Calculations on interstitial Mn in HfTiN2 [R-3m] with r2SCAN meta-GGA (remark: with the framework broken) yield a binding energy of a single interstitial Mn atom of -5.62 eV.

With r2SCAN meta-GGA, we obtain for interstitial Mn in Gd2Si2O7 [P21/c] a binding energy of a single interstitial Mn atom of -4.61 eV, a relaxation volume Ω_rel of an interstitial manganese atom of 18.6 Å³ and a Mn-induced change in net cell magnetic moment (one atom added) of 3 μ_B.

With r2SCAN meta-GGA, we obtain for interstitial Mn in YZr2N3 (yttrium zirconium nitride) [I4/mmm, no. 139] (remark: with the framework broken) a binding energy of a single interstitial Mn atom of -5.81 eV.

With r2SCAN+rVV10, we obtain for interstitial Mn in In4As3P [Pmm2] (remark: with one In atom pushed out of its site, may include the filling of a band, with the framework broken) a binding energy of a single interstitial Mn atom of -2.12 eV.

With r2SCAN meta-GGA, we obtain for interstitial Mn in Nb5N6 (niobium nitride) [P6_3/mcm, no. 193] a binding energy of a single interstitial Mn atom of -0.30 eV, a relaxation volume Ω_rel of an interstitial manganese atom of 5.5 Å³ and a Mn-induced change in net cell magnetic moment (one atom added) of 4.12 μ_B.